Computed values

organosilicate glass (SiCOH) with two methyl groups to three Si (modelled as Si27C18O45H54), one HCl molecule | rev-vdW-DF2 on r2SCAN+rVV10 geometries (remark: not checked against measurements; the glass is a bond-switching model) | solution energy E_sol at the lowest-energy site (gas-phase reference, negative = bound, median over 5 simulation cells): -0.41 eV
F-doped silicon oxide (SiOF) with 7 at.% F (amorphous Si36F8O68 model), one HCl molecule | r2SCAN on r2SCAN+rVV10 geometries (remark: not checked against measurements; the glass is a bond-switching model) | solution energy E_sol at the lowest-energy site (gas-phase reference, negative = bound, median over 5 simulation cells): -0.17 eV
amorphous silicon oxycarbide with 9% C and no H (modelled as Si42C10O64), one CH4 molecule | PBE0-D3(BJ) on r2SCAN+rVV10 geometries (remark: not checked against measurements; the glass is a bond-switching model) | solution energy E_sol at the lowest-energy site (gas-phase reference, negative = bound, median over 5 simulation cells): -0.37 eV
amorphous phase of SiO2, one CH4 molecule | r2SCAN on r2SCAN+rVV10 geometries (remark: not checked against measurements; a learned potential made the glass) | solution energy E_sol at the lowest-energy site (gas-phase reference, negative = bound, median over 5 simulation cells): -0.08 eV
organosilicate glass (SiCOH) with 25% of its bridges as Si-CH2-Si (Si32C16O48H32 model), one Cl2 molecule | rev-vdW-DF2 on r2SCAN+rVV10 geometries (remark: not checked against measurements; the glass is a bond-switching model; for the intact gas, which may also react with the glass) | solution energy E_sol at the lowest-energy site (gas-phase reference, negative = bound, median over 5 simulation cells): -0.56 eV